We ran r2SCAN+rVV10 on a surface Br atom (bonded to Mo of the adsorbate; 2.5 Å above the adsorbate-free surface's top heavy atom) beside reacted MoO2Cl2 (turned into BrCl2MoO2 (with Br from the slab, on Si)) on Br-terminated Si(100)-(2×1) (one Br per dimer atom) (coverage 0.85 per nm²) (remark: other products may be lower) and found that its distance from surface Br to the bonded Mo atom of the adsorbate is 2.41 Å.